Compound	Symmetry	Case	Method	Remark	Result
NiSi₂	Fm-3m	freestanding 1.24-nm-thick (111)-oriented thin film, 12 atomic layers, both faces Si-terminated and cut 0.78 Å above the next Ni layer, with 8 N atoms/nm² adsorbed in an ordered layer on the top face, 300 K, current along [10-1]	r2SCAN meta-GGA	not checked against measurements; the adsorbed layer is unstable against desorbing as molecules	ballistic conductance per unit width 5.60 G₀/nm; area-specific ballistic conductance G_bal/A 0.349 ×10¹⁵ S/m²; conductance per unit cross section relative to bulk in the ballistic limit 0.633; bulk-normalized conductivity (CRTA, same τ as bulk) 0.423; G_bal/G_bal,clean along the same crystal direction 0.713
surface step CHCHCCHCCH* + O* → CHCCHCCHC* + OH* on the (100) face of rhodium	-	-	RPBE//rev-vdW-DF2	not checked against measurements	reaction energy E_rxn, non-interacting separate adsorbates -0.09 eV
Si-site N complexed with H in the vicinity of the Si(001)–Si₄O₅N₂ interface	-	7.3 Å into the Si from interface 1	HSE06 hybrid DFT	one site in one model	net spin magnetic moment in charge state +1 1 μ_B; maximum Hirshfeld spin moment on a single atom (Si), charge state +1 0.43 μ_B
aqueous Ge-O scission with HF as the etching species (Ge(OH)₃-OSiH₃ cluster for SiGe oxide)	-	1 further explicit water, etchant at 1 mol/L, associative path	ωB97M-V/C-PCM//B3LYP-D4	this method missed its lab check	activation free energy at 25 °C (largest rise from the reactants or any earlier minimum) 44.8 kJ mol⁻¹; decadic logarithm of the Eyring–Polanyi rate per bond in s⁻¹ at 25 °C with etchant at 1 mol dm⁻³ 4.9
dissociation of adsorbed Ir(CH₂CHCHCH₂) into Ir* and CH₂CHCHCH₂* on Ir(100)	-	-	r²SCAN+rVV10//rev-vdW-DF2	the same calculation in rev-vdW-DF2 missed its lab check	activation energy from the adsorbed reactant 1.03 eV
OH adsorbed on AlN(0001), with OH on three in four of the top Al atoms and H2O on the rest	-	coverage 1.00 per nm², reacted: OH2 (with H from the surface, unbound)	ωB97M-V//r²SCAN+rVV10	not checked against measurements; the slab has an unscreened polarization field; the surface is metastable, as it has a lower form	adsorption energy with surface reaction, referenced to the gas-phase molecule (exothermic negative) -0.48 eV
silicon nitride wet-etch step in which aqueous HF with HCl breaks the Si-N bond of the model cluster Si(OH)F₂-NHSiH₃	-	3 further explicit waters, etchant at 1 mol/L, its parts already together, associative path	ωB97M-V/C-PCM//B3LYP-D4	this method missed its lab check; ωB97M-V's Si-N barriers are far below those from measured etch rates	activation free energy at 25 °C (largest rise from the reactants or any earlier minimum) 37.2 kJ mol⁻¹; log10(k_Eyring/s⁻¹) per bond at 25 °C with 1 mol/L pre-associated etchant 6.3
BN	F-43m	V_B defect, net spin 1 μB at charge -2 and 0 μB at charge -3	HSE06 hybrid DFT	such values missed their lab check	energy released on relaxing charge state -2 from the equilibrium geometry of charge state -3 to its own 0.49 eV; mean number of phonons emitted (Huang–Rhys factor) on relaxing in charge state -2 from the charge -3 geometry 4.0; effective mode energy in charge state -2, one-dimensional -2/-3 configuration coordinate 110 meV; energy released on relaxing charge state -3 from the equilibrium geometry of charge state -2 to its own 0.58 eV; mean number of phonons emitted (Huang–Rhys factor) on relaxing in charge state -3 from the charge -2 geometry 4.4; effective mode energy in charge state -3, one-dimensional -2/-3 configuration coordinate 121 meV
rhombohedral YOF	R-3m	vanadium-on-Y substitution	HSE06 hybrid DFT	this method missed its lab check on levels	E_ZPL (electron capture, initial charge +1) 3.57 eV; Franck–Condon shift for electron capture at charge +1 1.65 eV; mean phonon energy of the q → q − 1 electron-capture transition with q = +1 80 meV; lower bound on the Huang–Rhys factor S for electron capture in charge state +1 20.7; configuration-coordinate crossing-point barrier for electron capture by the +1 charge state 0.56 eV; luminescence band maximum for radiative capture of an electron by the defect with charge +1 1.92 eV
HfC	Fm-3m	Liᵢ defect	r2SCAN meta-GGA	not checked against measurements	heat of solution of Li from bulk lithium 3.57 eV
a-InGaZnO (In:Ga:Zn = 5:1:6)	-	In atom (bonded to 5 O; 3.81 Å from the defect) at interstitial H (charge +1; as a hydroxyl; nearest metals Zn at 2.5 Å, Zn at 2.5 Å, Zn at 2.5 Å, Zn at 2.6 Å and Zn at 2.8 Å)	LAK on r²SCAN geometries	such values missed their lab check, which had only other elements; a learned potential made the glass; includes a lasting rearrangement of the glass	C_Q(¹¹⁵In) 183 MHz
product complex of the gas-phase silylation Mo(N(CH₃)₂)4 + Si₂H₆ → Mo(N(CH₃)₂)3(SiH₃) + SiH₃N(CH₃)₂	-	singlet	PW6B95-D3(BJ)//ωB97X-D3(BJ) (ωB97X-V for some structures)	not checked against measurements	ΔH_298 with respect to the isolated reactants -2.3 kJ mol⁻¹
NH₂ adsorbed on a Ru(10-15) slab already carrying 1.2 chd per nm²	-	1.69 nm² cell, chd: 1,3-cyclohexadiene	RPBE//rev-vdW-DF2	the same calculation in rev-vdW-DF2 missed its lab check on clean surfaces	energy of formation from NH₃(g) and H₂(g) -0.63 eV
the aqueous cleavage of the Ge-O bond of Ge(OGeH3)2(OH)-OGeH3 (a cluster model of GeO2) by H2O2 (keeping its O-O bond)	-	3 further explicit waters, etchant at 1 mol/L, associative path	ωB97M-V/SMD//B3LYP-D4	this method missed its lab check	Gibbs energy change ΔG for forming the prereaction complex from the separated reactants at 25 °C 18.3 kJ mol⁻¹; ΔG for forming the first intermediate, an adduct, from the separate reactants at 25 °C 70.0 kJ mol⁻¹; second-intermediate free energy referenced to the free reactants (adduct, 25 °C) 41.6 kJ mol⁻¹; G(TS3, Ge-O breaking) − ΣG(isolated reactants) at 25 °C 49.8 kJ mol⁻¹; free energy of the product complex with respect to the isolated reactants at 25 °C 39.3 kJ mol⁻¹
clean Si₀.₅Ge₀.₅(100)-p(2×2) with buckled dimers	-	N atom (in H6NSi2; bonded to 2 Si, and to Si of the surface) of reacted trisilylamine (split into SiH3 (on Ge) and H6NSi2 (on Si)), coverage 0.82 per nm²	HSE06 ΔSCF on r²SCAN+rVV10 geometries	not checked against measurements; one random arrangement of the alloy; other products may be lower	N 1s CLS relative to N coordinated to 3 Si in an isolated SiH₃(NSi₂H₆) molecule -1.54 eV
amorphous gallium zinc oxide with an atomic Ga:Zn ratio of 2:1	-	Ga atom (bonded to 4 O; 3.13 Å from the defect) at interstitial H (charge +1; as a hydroxyl; nearest metals Zn at 2.3 Å, Ga at 2.4 Å, Ga at 2.9 Å, Zn at 3.0 Å and Ga at 3.1 Å)	LAK on r²SCAN geometries	such values missed their lab check; a learned potential made the glass; includes a lasting rearrangement of the glass	C_Q(⁷¹Ga) 21.5 MHz
amorphous In-Zn oxide (In:Zn = 1:3)	-	O atom (bonded to 2 In and 2 Zn; to 3 In and 1 Zn without the defect; 3.83 Å from the defect) at an O vacancy holding one H (charge -1; as H on metal; the missing O was bonded to 2 In and 1 Zn; nearest metals Zn at 1.9 Å, In at 2.1 Å, In at 2.2 Å, Zn at 2.6 Å and Zn at 2.9 Å)	HSE06 on r²SCAN geometries	such values missed their lab check; a learned potential made the glass; it may ionize in a larger cell; metals trap two of the electrons, and in HSE06 such forms are almost never as stable as charge +1	¹⁷O QCC (C_Q) 0.99 MHz
hydroxylated (-111) surface of monoclinic HfO₂ with 2.3 terminal and 2.3 bridging OH groups per nm²	-	surface Hf atom (bonded to 6 O, and to Br of the adsorbate; 1.5 Å below the adsorbate-free surface's top heavy atom; one of 2 alike) beside intact adsorbed SiBr4, coverage 0.76 per nm²	PBEsol ΔSCF on r²SCAN+rVV10 geometries	its lab check passed, but had no case like this; partly dissociated, with a bond stretched by over 18%; its calibration, in a metal, may not carry over; at best metastable, as a reacted form is lower; less sure for a transition metal in a compound	Hf 4f7/2 core ionization energy (relative to the vacuum level of the surface with no adsorbate, calibrated using one experimental peak) 21.23 eV
the aqueous cleavage of the Si-O bond of Si(CH3)(OH)2-OSiH3 (a cluster model of a low-k organosilicate) by HF2⁻	-	4 further explicit waters, etchant at 1 mol/L, an alternative to the lowest path found, associative path	LC-ωPBE-D3(BJ)/SMD//B3LYP-D4	this method missed its lab check	activation free energy at 25 °C (largest rise from the reactants or any earlier minimum) 61.6 kJ mol⁻¹
clean Cu₂O(111) surface	-	Si atom (in SiH3; bonded to 3 H, and to O and 2 Cu of the surface) of reacted Si2H6 (split into SiH3 (on Cu and O) and SiH3 (on Cu)), coverage 0.81 per nm²	HSE06 ΔSCF on r²SCAN+rVV10 geometries	not checked against measurements; another termination may be more stable; the surface is metastable, as it has a lower form; includes a rearrangement of the slab; other products may be lower	chemical shift ΔE_b of the silicon 2p3/2 binding energy relative to silicon bonded to 3 hydrogen atoms and to silicon in Si₂H₆ vapour 0.31 eV
clean (111) surface of platinum	-	Si atom (bonded to N and 3 C) of intact adsorbed SiMe3(NMe2), coverage 0.94 per nm²	RPBE ΔSCF on r²SCAN+rVV10 geometries	not checked against measurements	core-level Si 2p3/2 binding-energy shift (relative to Si bonded to N and 3 C in gaseous SiMe3(NMe2), after adding the adsorbate-free surface's work function) 0.35 eV
a rearranged form of amorphous Si3N4 with F and NH, after adsorbing 5.2 HF per nm²	-	1.16 nm² cell	r²SCAN+rVV10	a rebuilt layer, which a real surface needn't reach; one patch of a glass that a learned potential made	shift of the vacuum level from the unmodified surface, relative to the potential deep in the slab -1.33 eV
a-TiSi₂O₆	-	one NO molecule, at one cell's lowest site, centred 2.92 Å from the nearest atom of the undisturbed glass, closest contact N to O 2.69 Å, at rest	r²SCAN+rVV10	a learned potential made the glass; the search can miss sites where the gas takes an electron or reacts	net charge of the molecule from Bader analysis -0.01 e; molecular spin moment ratio μ_mol/μ_free 0.96; molecular bond length d 1.164 Å; max. glass-atom displacement 0.03 Å; strain energy of the glass network 0.00 eV
O-deficient monoclinic HfO₂ (P21/c) with 3.12% of O sites vacant and uncompensated	-	clamped to the polar phase's (111) plane at 0% biaxial strain, in its own lowest orientation, Hf32O62 cell	r2SCAN meta-GGA	not checked against measurements; the monoclinic phase is strongly distorted	relative energy (polar Pca2_1 film = 0) 32.5 meV per formula unit